{"compound": "monoclinic NiAl2", "space_group": "#12", "system": "biaxially strained by -1.5% in the (100) plane", "method": "PET-MAD-S 1.6 (machine-learned potential)", "volume [Å³/atom]": 13}
{"compound": "Fe2AsI", "space_group": "R3m", "system": "at 4.5 GPa", "method": "rev-vdW-DF2", "net moment [μB/atom]": 0.5}
{"compound": "rhombohedral Hf2MoMn3", "space_group": "#166", "method": "MACE-MPA-0 (machine-learned potential)", "shear modulus (Hill average) [GPa]": 60.23, "Young's modulus (Hill average) [GPa]": 162.6, "elastic constant C11 [GPa]": 271.8, "elastic constant C12 [GPa]": 132.6, "elastic constant C13 [GPa]": 133.1, "elastic constant C33 [GPa]": 285.2}
{"compound": "monoclinic Pb8S5Se3", "space_group": "#12", "system": "C2/m configuration, 46% heteroatomic pairs", "method": "PET-OMat-S (machine-learned potential)", "energy of formation [eV/atom]": -0.6}
{"compound": "C26H16O2", "space_group": "P2/c", "method": "r2SCAN+D4", "energy of formation [eV/atom]": -0.1}
{"compound": "rhombohedral NiHf", "space_group": "#166", "method": "r2SCAN meta-GGA", "density of states within about 0.2 eV of the Fermi level [states/eV per atom]": 0.616, "mean Fermi velocity [10⁵ m/s]": 4.936, "energy relative to the P31m structure [meV/atom]": 275.6}
{"compound": "Al6TeO12", "space_group": "R-3", "method": "MS2", "remark": "doubtful: it includes the strain energy of another functional's geometry", "energy of formation [eV/atom]": -2.7}
{"compound": "alpha-cristobalite germanium oxide", "method": "WC", "hole mass (harmonic mean over directions) [m_e]": 2.709}
{"compound": "La3NbO7", "space_group": "Pnma", "method": "DFT (PBEsol)", "lowest optical phonon at the zone centre (negative if imaginary) [cm⁻¹]": 29.98, "mean electronic relative permittivity": 5.037, "long-wavelength refractive index (mean over directions)": 2.244}
{"compound": "trigonal Nb2MoSe4Te2", "space_group": "#156", "system": "-1% uniaxial deformation along [1-100]", "method": "rev-vdW-DF2", "volume [Å³/atom]": 24}
{"compound": "Mg3Ga2O6", "space_group": "R3m", "system": "on the lattice of Mg3In2O6", "method": "DFT (PBEsol)", "mean electron mass [m_e]": 0.24}
{"compound": "orthorhombic NiSbO2", "space_group": "#20", "system": "magnetic ordering: ferromagnetic", "method": "r2SCAN meta-GGA", "lattice constant a [Å]": 5.152, "lattice constant b [Å]": 8.571, "lattice constant c [Å]": 4.918, "density [g/cm³]": 6.497, "mean distance to the nearest neighbour [Å]": 2.024}